First-principles data

formula, case, method, remark, result
bare C54-TiSi2(001), "N atom (bonded to 2 C and Hf, and to Ti of the surface; one of 2 alike) of intact adsorbed HfCp(NMe2)3, coverage 0.64 per nm²", RPBE ΔSCF on r2SCAN+rVV10 geometries, "not checked against measurements; the thin slab distorts; the surface is metastable, as it has a lower form; partly dissociated, with a bond stretched by over 18%", "core-level N 1s binding-energy shift (relative to N bonded to 2 C and Hf in gaseous HfCp(NMe2)3, after adding the adsorbate-free surface's work function) -0.81 eV"
a-SiO2 (4.1 OH/nm²), "N atom (in a molecule with no bond to the surface; bonded to 2 C and Si) of intact adsorbed SiH(NMe2)3, θ = 0.69 nm⁻²", HSE06 ΔSCF on r2SCAN+rVV10 geometries, "not checked against measurements; one small patch, and a learned potential made the glass; the surface is metastable, as it has a lower form", core-level N 1s binding-energy shift (relative to N bonded to 2 C and Si in gaseous SiH(NMe2)3) 0.21 eV